PBEsol run on orthorhombic NbVN2(100) surface in Imm2, 7.1 Å film finished: work function Φ = 4.0 eV
r²SCAN run on SrRh5P2 in Immm finished: atomic volume = 16 Å3/atom
PBEsol run on orthorhombic Rh2PtCuAl8 in C222, neutral Al on the Cu site (AlCu), 48-atom cell, from the pure elements (remark: doubtful) finished: defect formation energy = 0.6 eV
SevenNet-l3i5 (machine-learned potential) run on Pb8Se5S in C2/m finished: Voigt–Reuss–Hill shear modulus = 4.36 GPa, Young's modulus (Voigt–Reuss–Hill average) = 12.49 GPa, max. Γ phonon freq. (computed cell) = 178.8 cm^-1, energy relative to the composition-weighted average of Pb4S3 and Pb4Se3 in their R-3m forms = 0.584 meV/atom, Poisson's ratio νH in the Hill approximation = 0.432, polycrystalline longitudinal sound velocity = 2.140 km s⁻¹
PBEsol+D3(BJ) run on rhombohedral ordered Cs1.5Li1.5As in R-3m, neutral missing Li atom (VLi), 32-atom cell finished: net magnetic moment of the simulation cell (spin only) = 1 μ_B, maximum spin magnetic moment on a single atom = 0.139 μ_B
r²SCAN run on MgZn3Pt6Si2 in R3m finished: max. Γ phonon freq. (computed cell) = 502.9 cm^-1
rVV10 run on TaMo3Se7Te in P1 finished: D(E) averaged from about 0.4 eV below to about 0.4 eV above EF = 0.391 states/eV per atom
PBEsol run on orthorhombic Rh5CuAl6(001) surface in Immm, 19.1 Å film finished: D(E) averaged from about 0.2 eV below to about 0.2 eV above EF = 0.352 states/eV per atom
r²SCAN run on tetragonal ordered W0.5Mo0.5Ge2 in P4/mmm finished: formation energy per atom = 0.0 eV/atom
r²SCAN+SOC run on hexagonal Y6GaSn2(10-10) surface in P-62m, 21.3 Å film finished: D(E) averaged from about 0.2 eV below to about 0.2 eV above EF = 1.288 states/eV per atom
PBEsol run on YbHg2, (11-20) film, about 10 Å thick, with Mg for the outermost Hg finished: work function Φ = 3.7 eV
r²SCAN run on tetragonal V4Fe5Al in P4/mmm (remark: doubtful) finished: D(E) averaged from about 0.2 eV below to about 0.2 eV above EF = 0.612 states/eV per atom, spin polarization near the Fermi level = 41.47 %, maximum spin magnetic moment on a single atom = 2.272 μ_B